heavily doped Si (Fd-3m) with Ga substituting for 0.781% of the host atoms (3.9×10²⁰ cm⁻³), periodic array of neutral dopants, at the undoped r2SCAN lattice, no spin-orbit coupling by TASK on r²SCAN geometries (remark: the same calculation in HSE06 missed its lab check) -> optical effective mass of the valence-band holes 0.323 mₑ, unscreened plasma frequency 1.29 eV
gaseous CoHF by PBE0-D3(BJ) -> total dipole moment 1.38 D, HOMO level -8.74 eV, calculated HOMO/LUMO gap, ΔE$_{H}$-L 5.10 eV, vibrational zero-point energy 20.0 kJ mol⁻¹, molar entropy under standard conditions of pressure, 298 K 243 J/(mol K), calculated harmonic wavenumber of the strongest IR absorption band 397 cm⁻¹
AbA/BcB/AbA/CaC/AbA-stacked 5-layer MoS$_{2}$, sites lettered from the bottom, anions in capitals by DFT-LDA (remark: not checked against measurements) -> E$_{VBM}$ − E$_{vac}$ (top side) -5.396 eV, E$_{CBM}$ − E$_{vac}$ (top side) -4.612 eV
aqueous-phase [Sr(C$_{2}$H$_{4}$NO$_{2}$)(H$_{2}$O)$_{7}$]+, dodecahedral, singlet, ligand bound by 1 carboxyl O; ligand, in any protonation state: glycinate by B3LYP-D4/C-PCM with no outer waters -> O-H bond distance (most positive H) 0.969 angstrom, E$_{ZPE}$ 612.0 kJ mol⁻¹, coordination number of the Sr center 8